| compound | theory | remark | ΔE_elec of reaction [eV] | reaction free energy at 200 °C with each gas at 1 bar [eV] | reaction free energy at 300 °C with each gas at 1 bar [eV] | reaction free energy at 400 °C with each gas at 1 bar [eV] |
|---|---|---|---|---|---|---|
| the reaction Mo(PhMe)2(g) + 14 HCOOH(g) → Mo(s) + 28 CO(g) + 22 H2(g) | RPBE//rev-vdW-DF2 | this method missed its lab check, putting depositions too far uphill | 29.00 | -0.15 | -5.02 | -9.93 |
| the reaction RuCp2(g) + 20 H2O(g) → Ru(s) + 10 CO2(g) + 25 H2(g) | RPBE//rev-vdW-DF2 | this method missed its lab check, putting depositions too far uphill | 7.19 | -4.16 | -5.62 | -7.15 |
| reaction IrH(CO)4(g) + 9/2 H2O2(g) → Ir(s) + 4 CO2(g) + 5 H2O(g) | optB88-vdW//rev-vdW-DF2 | this method missed its lab check, putting depositions too far uphill | -15.82 | -17.65 | -18.04 | -18.41 |
| the reaction RhCl(CO)2(g) → Rh(s) + 1/2 Cl2(g) + 2 CO(g) | rev-vdW-DF2 | this method missed its lab check, putting depositions too far uphill | 1.33 | 0.39 | 0.22 | 0.04 |
| reaction Mo(N(CH3)2)4(g) + Si2H6(g) → MoSi2(s) + 4 CH3NCH2(g) + 5 H2(g) | optB88-vdW//rev-vdW-DF2 | this method missed its lab check, putting depositions too far uphill | 1.86 | -3.27 | -4.18 | -5.09 |
| reaction Rh(CH2CHCH2)(CO)2(g) + Al(CH3)3(g) + 4/3 H2(g) → RhAl(s) + 11/9 CH3CHCH2(g) + 2 CO(g) + 7/3 CH4(g) | RPBE//rev-vdW-DF2 | this method missed its lab check, putting depositions too far uphill | -2.80 | -3.82 | -4.06 | -4.28 |
| reaction Ni(CH2CHCH2)Cp(g) + SiH3CH3(g) → NiSi(s) + CpH(g) + CH3CHCH2(g) + 1/2 H2(g) + CH3(g) | RPBE//rev-vdW-DF2 | this method missed its lab check, putting depositions too far uphill | 0.02 | -1.02 | -1.23 | -1.44 |
| reaction of gaseous Ni(CH2CHCH2)2 with 2 SiH4(g) to give solid NiSi2, 3 C2H2(g) and 6 H2(g) | optB88-vdW//rev-vdW-DF2 | this method missed its lab check, putting depositions too far uphill | 4.91 | 0.53 | -0.23 | -1.02 |